a-In-Ga-O (cation ratio In:Ga = 1:2), O atom (bonded to 2 In and 1 Ga; 3.41 Å from the defect) at an O vacancy holding two H (charge +2; as one H on metal and a hydroxyl; the missing O was bonded to 2 Ga; nearest metals Ga at 1.8 Å, Ga at 2.0 Å, Ga at 2.7 Å, In at 3.3 Å and In at 3.5 Å) / r²SCAN (remark: such values missed their lab check; a learned potential made the glass) / C_Q (e²qQ/h) of ¹⁷O: 5.63 MHz / electric field gradient asymmetry parameter: 0.33